First-principles data

Compound, measured, Functional, Remark, Result
largely disordered AuTi on amorphous HfO2 with 4.5 O/nm² between them, -, r²SCAN with HSE06 band edges, a learned potential made the glass; doubtful, Schottky barrier to the valence band 3.881 eV
"Si0.75Ge0.25/Si heterojunction, pseudomorphic on Si0.75Ge0.25(001)", "the interface of Si with Si0.75Ge0.25: conduction band offset 20 meV, or 0.02 eV (Si0.75Ge0.25's edge is the higher, film, SiGe compressively strained on unstrained Si, type II, heavily doped, uncertainty at least 60 meV, X-ray photoelectron spectroscopy), valence band offset 180 meV (Si0.75Ge0.25's edge is the higher, film, strained, on unstrained Si (y = 0), error 60 meV, in situ x-ray photoemission)", HSE06 + spin-orbit coupling, -, conduction band step from Si0.75Ge0.25 to Si -0.202 eV; valence band step from Si to Si0.75Ge0.25 0.143 eV; computed band gap Eg of Si0.75Ge0.25 1.020 eV; computed band gap Eg of Si 0.961 eV
"β-In0.25Ga1.75O3/β-In0.5Ga1.5O3 heterojunction, pseudomorphic on β-In0.5Ga1.5O3(001)", -, a dielectric-dependent hybrid + spin-orbit coupling, this method failed a lab check: barrier for holes, valence band step from β-In0.5Ga1.5O3 to β-In0.25Ga1.75O3 -0.028 eV
LiF(001) (rock salt structure) with a Mo(110) overlayer, -, r²SCAN+rVV10 with HSE06 band edges, -, Schottky barrier to the conduction band 5.81 eV
"Hf2Si on top of Si(100), with interfacial Ir", -, r²SCAN with HSE06 band edges, this method failed its lab check, Schottky barrier to the conduction band 0.47 eV; Schottky barrier to the valence band 0.65 eV
"AgTaO3/PbZr0.25Ti0.75O3 heterojunction, pseudomorphic on SrTiO3(001)", -, a dielectric-dependent hybrid + spin-orbit coupling, this method failed a lab check: barrier for electrons, conduction band step from AgTaO3 to PbZr0.25Ti0.75O3 -0.271 eV
Mo3Si on top of CdS(0001), -, r²SCAN with HSE06 band edges, this method failed a lab check: a barrier's change between two contacts on one III–V crystal; this method failed a lab check: a barrier's change between two nitrides or other such compounds on Si or Ge, Schottky barrier to the conduction band -0.20 eV; Schottky barrier to the valence band 2.36 eV
Pnma ScAlO3(110)/P-3m1 SrMg2Sb2(10-11), -, r²SCAN+rVV10, -, interfacial work of separation 1.15 J m⁻²; shortest nearest-neighbour distance across the interface 1.99 angstrom; interfacial dipole -1.00 eV
I-42d CuInSe2(110) covered by F-43m BeTe(110), -, r²SCAN+rVV10 with HSE06 band edges, -, valence band step from CuInSe2 to BeTe 0.00 eV
Fd-3m Bi2Sn2O7(110) covered by Fd-3m Si(110), -, r²SCAN+rVV10 with HSE06 band edges, -, valence band step from Bi2Sn2O7 to Si 2.13 eV
P63/mmc Ru(10-10) on Aem2 Bi2TeO5(100), -, r²SCAN+rVV10 with HSE06 band edges, this method failed a lab check: a barrier's change between two metals on one substrate, Schottky barrier to the conduction band 0.92 eV; Schottky barrier to the valence band 2.17 eV
MgCO3(10−14) (calcite structure) with a Cu(001) overlayer, -, r²SCAN+rVV10, this method failed a lab check: a work of adhesion's change between two substrates, "interfacial work of separation 0.51 J m⁻²; effective work of adhesion min(W_sep, 2γ_metal) 0.51 J m⁻²; wetting angle θ 138 degrees"
ReO3 on top of AlN(0001), -, r²SCAN with HSE06 band edges, this method failed its lab check, Schottky barrier to the conduction band 2.78 eV; Schottky barrier to the valence band 2.82 eV
I4/mcm Zr2Ni(101) on R3c LiTaO3(11-20), -, r²SCAN+rVV10, this method failed a lab check: work of separation, interfacial work of separation 2.28 J m⁻²
Fm-3m CoSi2(111)/P63/mmc Zr2InN(0001), -, r²SCAN+rVV10, -, interfacial work of separation 4.17 J m⁻²; shortest nearest-neighbour distance across the interface 2.56 angstrom; contact potential difference Φ(CoSi2) − Φ(Zr2InN) 0.62 eV
R-3c InF3(01-12)/Pbcn MgNb2O6(100), -, r²SCAN+rVV10, -, interfacial work of separation 1.20 J m⁻²; shortest nearest-neighbour distance across the interface 1.92 angstrom; interfacial dipole 0.70 eV
C2/c CaAl4O7(100)/Ibam SiSe2(110), -, r²SCAN+rVV10, -, interfacial work of separation 0.29 J m⁻²; shortest nearest-neighbour distance across the interface 2.99 angstrom; interfacial dipole 0.60 eV
Pd2Si on top of AlAs(110), -, r²SCAN with HSE06 band edges, this method failed a lab check: a barrier's change between two contacts on one III–V crystal; this method failed a lab check: a barrier's change between two nitrides or other such compounds on Si or Ge, Schottky barrier to the conduction band 1.03 eV; Schottky barrier to the valence band 0.97 eV
C2/m Ni3Sn4(001)/Fm-3m NdTe(100), -, r²SCAN+rVV10, -, interfacial work of separation 1.36 J m⁻²; shortest nearest-neighbour distance across the interface 2.56 angstrom; contact potential difference Φ(Ni3Sn4) − Φ(NdTe) 1.42 eV
Bi(0001)/1L-ZrNCl contact, -, r²SCAN+rVV10, -, unrelaxed work of separation W_sep 0.218 J m⁻²; interfacial spacing 3.433 angstrom; contact work function 4.148 eV; change in E_vac after adding the 2D layer 0.597 eV
Pt3Sn(111) on TiO2-ended SrTiO3(001) (cubic perovskite structure), -, r²SCAN+rVV10, this method failed a lab check: a work of adhesion's change between two substrates, "interfacial work of separation 1.10 J m⁻²; effective work of adhesion min(W_sep, 2γ_metal) 1.10 J m⁻²; wetting angle θ 111 degrees"
"β-Al1.25Ga0.75O3/β-Ga2O3 heterojunction, pseudomorphic on β-Al0.75Ga1.25O3(010)", -, a dielectric-dependent hybrid + spin-orbit coupling, -, conduction band step from β-Al1.25Ga0.75O3 to β-Ga2O3 -1.324 eV; computed band gap Eg of β-Al1.25Ga0.75O3 6.595 eV; computed band gap Eg of β-Ga2O3 5.204 eV
Fm-3m HfN(100) on I-42d ZnGeAs2(110), -, r²SCAN+rVV10 with HSE06 band edges, this method failed a lab check: a barrier's change between two metals on one substrate, Schottky barrier to the conduction band 0.35 eV; Schottky barrier to the valence band 0.67 eV
P6222 TaGe2(10-10)/Pnma Ni2Si(100), -, r²SCAN+rVV10, -, interfacial work of separation 3.52 J m⁻²; shortest nearest-neighbour distance across the interface 2.23 angstrom; contact potential difference Φ(TaGe2) − Φ(Ni2Si) -0.59 eV
P-1 Fe3Al2Si3(001)/R3m InSe(0001), -, r²SCAN+rVV10, -, interfacial work of separation 0.71 J m⁻²; shortest nearest-neighbour distance across the interface 2.37 angstrom; interfacial dipole -0.09 eV
Pb on AlN(000-1), -, r²SCAN with HSE06 band edges, this method failed its lab check, Schottky barrier to the conduction band 3.66 eV; Schottky barrier to the valence band 1.94 eV
F-43m CdSe(110) covered by Ia-3d Y3Al5O12(110), -, r²SCAN+rVV10 with HSE06 band edges, -, valence band step from CdSe to Y3Al5O12 -1.81 eV; conduction band step from CdSe to Y3Al5O12 3.04 eV
MgB2 on top of InGaAs2(110), -, r2SCAN, -, interface energy 0.95 J m⁻²
Sc3Si5(11-20)/Si(001) interface, -, HSE06, an idealized interface; the same calculation in r2SCAN failed its lab check, n-type Schottky barrier height 0.14 eV; valence-band Schottky barrier 1.01 eV
Pm-3m FeCo(110) on Pnma LaInO3(100), -, r²SCAN+rVV10, -, shortest nearest-neighbour distance across the interface 1.97 angstrom; interfacial dipole 0.94 eV
P42/nmc HfO2(100)/P213 FeSi(110), -, r²SCAN+rVV10, -, interfacial work of separation 1.61 J m⁻²; shortest nearest-neighbour distance across the interface 1.71 angstrom; interfacial dipole -2.33 eV
Pm-3m BaMoO3(110)/Pm-3n Mo3Ge(110), -, r²SCAN+rVV10, -, interfacial work of separation 2.47 J m⁻²; shortest nearest-neighbour distance across the interface 2.04 angstrom; contact potential difference Φ(BaMoO3) − Φ(Mo3Ge) -0.52 eV